Calculated properties

With HSE06@PBE, we obtain for SnZrHfS$_{6}$ [P3m1, No. 156] a theoretical smallest direct gap of 2.506 eV.
Calculations on a sheet of TaS2 (+2% biaxial strain in its plane) with DFT-PBE yield a mean distance to the nearest neighbour of 2.495 Å, a height between the outermost atoms of 3.009 Å, a shortest distance from Ta to its first shell of neighbours of 2.495 Å and a longest distance from Ta to its first shell of neighbours of 2.495 Å.
With HSEsol, we obtain for WTe$_{2}$ (tungsten telluride) [R3m, No. 160] a theoretical smallest direct gap of 1.472 eV.
With DFT-HSE06, we obtain for SnHfO$_{4}$ [Cmmm, No. 65] (+1% equibiaxial strain in (001), other strain components zero) a theoretical smallest direct gap of 3.936 eV.
With PBE+U, we obtain for GaVBa$_{2}$O$_{5}$ [Ima2, No. 46] a volume of 15 Å³/atom.
With DFT-PBE, we obtain for an ultrathin sheet of Nb$_{3}$S$_{4}$Se$_{2}$ a density of states within about 0.2 eV of the Fermi level of 0.779 states/eV per atom.
In the lab, SnO2 (P42/mnm) shows a formation enthalpy of -138.8 kcal/mol, or -2.006 eV/atom (rutile). With DFT-PBE, we obtain for rutile stannic oxide (remark: doubtful: it includes the strain energy of another functional's geometry) a formation energy of -1.6 eV/atom.
With PBE+D4, we obtain for BiNaRb$_{2}$F$_{6}$ [P4/mmm, No. 123] a theoretical smallest direct gap of 3.270 eV.
With RPBE, we obtain for Pb$_{6}$S$_{5}$Se [P$\bar{3}$m1, No. 164] (+2.4% equibiaxial strain in (0001), other strain components zero) a theoretical band gap of 0.6 eV.
In experiments on Zn0.5Mg0.5Ga2O4 (alloy, spinel, Fd-3m), the optical gap is 4.75 eV (single crystal, 298 K, direct, from α² extrapolation, optical absorption). With DFT-r2SCAN, we obtain for Ga$_{4}$ZnMgO$_{8}$ [F$\bar{4}$3m, No. 216] a theoretical smallest direct gap of 3.618 eV.
Calculations on B2 nickel monoaluminide [Pm$\bar{3}$m, No. 221] with EAM (force field) (remark: without LO-TO splitting) yield a highest zone-center phonon of 323 cm-1.
With DFT-PBEsol, we obtain for a sheet of NaNbCl6 (-1.5% biaxial strain in its plane) an energy relative to the unstrained cell of 0.499 meV/atom and a mean in-plane stress, positive in tension of -0.188 N/m.